Ag2CuFeO4 in P2/m; r²SCAN+U (remark: without scattering by spins); r2SCAN+U phonon thermal conductivity in the a direction at 300 K from Boltzmann transport theory 17.05 W/mK; b-axis κL at 300 K from the phonon BTE with r2SCAN+U 17.45 W/mK; κL along c at 300 K (r2SCAN+U, phonon BTE) 30.11 W/mK; maximum directional κL at 300 K from the r2SCAN+U phonon Boltzmann transport equation 31.14 W/mK; orientation-averaged κph at 300 K with all elements monoisotopic (Boltzmann transport, r2SCAN with a Hubbard U correction) 22.16 W/mK
wolframite-type MoMnO₄; r²SCAN+U (remark: without scattering by spins); r2SCAN+U phonon thermal conductivity in the a direction at 300 K from Boltzmann transport theory 4.50 W/mK; b-axis κL at 300 K from the phonon BTE with r2SCAN+U 2.71 W/mK; κL along c at 300 K (r2SCAN+U, phonon BTE) 7.06 W/mK; maximum directional κL at 300 K from the r2SCAN+U phonon Boltzmann transport equation 7.14 W/mK; orientation-averaged κph at 300 K with all elements monoisotopic (Boltzmann transport, r2SCAN with a Hubbard U correction) 4.79 W/mK
V₄MnNiO₁₂ in C2, No. 5; r²SCAN+U (remark: without scattering by spins); r2SCAN+U phonon thermal conductivity in the a direction at 300 K from Boltzmann transport theory 2.32 W/mK; b-axis κL at 300 K from the phonon BTE with r2SCAN+U 2.25 W/mK; κL along c at 300 K (r2SCAN+U, phonon BTE) 3.75 W/mK; maximum directional κL at 300 K from the r2SCAN+U phonon Boltzmann transport equation 3.75 W/mK; orientation-averaged κph at 300 K with all elements monoisotopic (Boltzmann transport, r2SCAN with a Hubbard U correction) 2.69 W/mK
monoclinic NiNaO₂; r²SCAN+U (remark: without scattering by spins); r2SCAN+U phonon thermal conductivity in the a direction at 300 K from Boltzmann transport theory 13.19 W/mK; b-axis κL at 300 K from the phonon BTE with r2SCAN+U 30.22 W/mK; κL along c at 300 K (r2SCAN+U, phonon BTE) 8.60 W/mK; maximum directional κL at 300 K from the r2SCAN+U phonon Boltzmann transport equation 30.22 W/mK; orientation-averaged κph at 300 K with all elements monoisotopic (Boltzmann transport, r2SCAN with a Hubbard U correction) 17.58 W/mK